Nb2Re2STe7 (P3m1) | rVV10 (remark: doubtful) | spin polarization ratio near the Fermi energy: 1.16 %